First-principles data

crystal; space group; functional; result
AcPd3Au2 intermetallic; P6/mmm, hexagonal; r²SCAN; "CIELAB lightness L* 80; CIELAB a* 0.00; b* (CIELAB color) 3; C* (CIELAB color) 3"
Cu4AuGa intermetallic; Pmmn, orthorhombic; r²SCAN; "Drude plasma frequency 7.46 eV; rms band velocity at the Fermi level 9.54 ×10⁵ m/s; electrical resistivity times electron MFP 8.93 ×10⁻¹⁶ Ω m²; minimum plasma frequency 7.28 eV; largest principal plasma frequency 7.70 eV; product of bulk resistivity and mean free path (ρ0λ) along the optimal axis 8.63 ×10⁻¹⁶ Ω m²"
Sr2AuZn4Ga3; P-4m2; r²SCAN; "R at λ = 450 nm 54 %; R at λ = 550 nm 65 %; R at λ = 633 nm 64 %; R at λ = 650 nm 63 %"
HfNiRhPd intermetallic; Pmmm, orthorhombic; r²SCAN; Fermi-level density of states 0.59 per eV per atom